As measured, Mg2SiO4 (forsterite, Pnma) has a band gap of 8.7 eV (300 K, normal-incidence specular reflectance). HSE06@PBE predicts that Mg2SiO4 in I-42d has a calculated band gap of 5.94 eV.
PBEsol gives antifluorite Mg2C (-1.2% axial strain in the [001] direction) an energy relative to the unstrained cell of 1.766 meV/atom and a uniaxial stress, positive in tension of -3.530 GPa.
GFN1-xTB (tight binding) predicts that hcp Ir in P63/mmc (+2% biaxial strain in the (0001) plane) (remark: without LO-TO splitting) has a top optical phonon of 107 cm⁻¹.
LDA predicts that CuGaF2Cl2 in P4mm has a density of states within about 0.2 eV of the Fermi level of 0.172 states/eV per atom.